First-principles data

amorphous HfO2 with 6.7 OH per nm², (cyclopentadienyl)tris(dimethylamido)hafnium adsorbed on a full inhibitor layer of octylphosphonic acid (bound by OctPO3H2 + OH* → PC8H17O3* + H* + H2O; 5.0 per nm²), 1.19 nm² cell, gas at 10 Pa by transition-state theory on ωB97M-V//r²SCAN+rVV10 (remark: not checked against measurements; one patch of a glass that a learned potential made; the reference layer relaxed to a lower form; with estimated vibrations) -> log₁₀ of the equilibrium fractional surface coverage of the undissociated molecule at 250 °C, reactions excluded -9.1
a-SiO<sub>2</sub> with a surface OH coverage of 4.1 per nm², tetrakis(dimethylamido)hafnium adsorbed on a full inhibitor layer of (dimethylamino)dimethyl(octyl)silane (bound by SiMe2(nOct)(NMe2) + H* → SiC10H23* + C2H7N; 2.8 per nm²), lateral cell area: 1.45 nm² by ωB97M-V//r²SCAN+rVV10 (remark: not checked against measurements; one patch of a glass that a learned potential made; the slab has a lower form) -> molecular adsorption energy (negative if bound) -1.16 eV
O-precovered Ru(0001) (θ = 0.25 ML, hcp hollows, 2×2 structure), reaction MoCl5 → MoCl4* + Cl* at a full inhibitor layer of aniline (bound by aniline → C6H6N* + ½ H2; 4.0 per nm²), less one molecule per cell,, lateral cell area: 1.76 nm² by r²SCAN+rVV10 (remark: not checked against measurements) -> transition-state energy relative to the separated reactants -2.79 eV, activation energy E<sub>a</sub> referenced to the adsorbed state 0.91 eV, shift of the transition-state energy by the inhibitor, inhibited less uninhibited surface, each at its best site 1.42 eV, final-state energy with products adsorbed, relative to reactants at infinite separation -2.83 eV
TiN(111), with a full layer of O in the places of the next N, and H on one O in three, carrying the product of O-H* + Ru(dmbd)(CO)3 → O-Ru(CO)3(dmbd·H)*, reaction Ru(CO)3(dmbd·H)* + H2 → RuH(CO)3* + dmbd·H2, lateral cell area: 0.93 nm² by RPBE//r²SCAN+rVV10 (remark: not checked against measurements; other bonds change too; the reference surface relaxed to a lower form) -> final-state energy with products adsorbed, relative to reactants at infinite separation 0.60 eV, desorption energy of the gaseous by-product -0.66 eV
bare W(110), reaction Mo(C6H6)2 → C12H11Mo* + H* (by C-H scission) at a full inhibitor layer of aniline (bound by aniline → C6H6N* + ½ H2; 2.7 per nm²), 1.48 nm² cell, gas at 10 Pa by transition-state theory on r²SCAN+rVV10 (remark: not checked against measurements; a structure isn't fully relaxed; the inhibitors move aside, over an unknown barrier; with estimated vibrations) -> log10 γ (γ = reaction probability per collision) at 250 °C -6.3